Computed values

Compound	Case	Theory	Remark	¹⁴N A-tensor eigenvalue of smallest magnitude [MHz]	Nitrogen-14 hyperfine interaction tensor eigenvalue with the middle absolute value [MHz]	Largest-magnitude principal value of the ¹⁴N hyperfine tensor [MHz]	Core-polarization contribution to the ¹⁴N isotropic hyperfine coupling constant [MHz]
hexagonal BN	missing B atom (v_B), at the measured lattice, charge 0, spin 1/2, about C2v symmetry, nucleus: N with 3 B at 1.44 to 1.45 Å, 2.38 Å from the atom with the most spin, mean of 4 alike	HSE06 hybrid DFT	may be spin-contaminated	10.2	10.2	18.4	-2.31
tetragonal rutile SnO₂	In substitutional on Sn adjacent to a N substitutional on O (In_Sn–N_O), charge +3, spin 1/2, about C1 symmetry, nucleus: N with 2 O at 1.34 to 1.36 Å and 1 In at 2.29 Å, part of the defect and with the most spin	HSE06 hybrid DFT	-	2.49	4.26	115	-36.5
wurtzite AlN	Ga substitutional on Al adjacent to an O substitutional on N (Ga_Al–O_N), charge 0, spin 1/2, about Cs symmetry, nucleus: N with 3 Al at 1.86 to 1.88 Å and 1 Ga at 1.97 Å, 1.97 Å from the atom with the most spin	HSE06 hybrid DFT	this charge is never the stable one	35.8	36.0	49.0	-3.61